Simulation summary

formula & case & functional & remark & result \\
\hline
a (001) superlattice of perovskite SrTiO3 and BaTiO3 & 2 and 2 cation planes in turn, stress-free, space group Cm, pseudocubic axes a ≤ b, single domain at 0 K and fixed strain & r2SCAN+rVV10 with PBEsol's Born charges and ε∞ & this method missed its lab check; seems to include a switch that may be irreversible; the cell is polar, so this may be a frozen ferroelectric's response; omits the quantum motion that keeps real SrTiO3 non-polar & dielectric constant perpendicular to the layers from a finite difference between ±1 MV/cm 287; polarization induced by 1 MV/cm (normal to the layers, in the stiffer sense) 5.12 μC/cm²; energy density stored at 1 MV/cm (normal to the layers, in the stiffer sense) 2.40 J/cm³; polarization induced by 1 MV/cm (normal to the layers, in the softer sense) 45.57 μC/cm²; energy density stored at 1 MV/cm (normal to the layers, in the softer sense) 4.74 J/cm³ \\
a (001) superlattice of rutile TiO2 and SiO2 & 3 and 3 cation planes in turn, stress-free, space group Amm2, the ideal rutile cell's axes a ≤ b, single domain at 0 K and fixed strain & r2SCAN+rVV10 with PBEsol's Born charges and ε∞ & this method missed its lab check; the cell is polar, so this may be a frozen ferroelectric's response; undoped rutile TiO2 comes out much too soft & dielectric constant perpendicular to the layers from a finite difference between ±1 MV/cm 21.8; ΔP$_⊥$ at an out-of-plane field of 1 MV/cm 1.85 μC/cm²; capacitive energy density with an electric field of 1 MV/cm across the layers 0.92 J/cm³ \\